Computed values

Formula & Space group & experiment & Functional & Computed Eg (direct) [eV] \\
\hline
Li3PSe4 & Pmn21 & - & HSE06 hybrid DFT & 3.016 \\
wadsleyite (Mg2SiO4) & Imma & Mg2SiO4 (forsterite, Pnma): optical gap 7.5 eV (single crystal, onset of absorption, possibly excitonic, band gap may be higher, optical transmission) & evGW0@r2SCAN & 8.117 \\